Calculated properties

## Au4CaBa2Ge3 (P-4m2)
r²SCAN results
mean net atomic charge of Ba from Bader analysis: 1.30 e
mean net atomic charge of Ca from Bader analysis: 1.36 e
mean net atomic charge of Au from Bader analysis: -0.89 e
mean net atomic charge of Ge from Bader analysis: -0.13 e

## Na2PtRh2Se6 (C2/m)
r²SCAN results
mean net atomic charge of Na from Bader analysis: 0.86 e
mean net atomic charge of Pt from Bader analysis: 0.21 e
mean net atomic charge of Rh from Bader analysis: 0.38 e
mean net atomic charge of Se from Bader analysis: -0.45 e

## Np2YK3Te6 (C2/m)
r2SCAN+rVV10 results
mean net atomic charge of K from Bader analysis: 0.79 e
mean net atomic charge of Y from Bader analysis: 1.88 e
mean net atomic charge of Np from Bader analysis: 1.69 e
mean net atomic charge of Te from Bader analysis: -1.27 e

## Ag5Y (C2/m)
r²SCAN results
mean net atomic charge of Y from Bader analysis: 1.72 e
mean net atomic charge of Ag from Bader analysis: -0.34 e